According to DFT-PBEsol, Co diffusion along the (11-24)[1-100] symmetric tilt grain boundary in hcp Ru (remark: the same calculation in r2SCAN missed its lab check) has a substitutional Co energy relative to the most stable Co site there of 0.00 eV, a ΔE(Co_Ru–V_Ru) vs. the lowest-energy Co configuration there of 1.48 eV and an energy penalty for Co as an interstitial or interstitialcy relative to its most stable state there of 0.24 eV.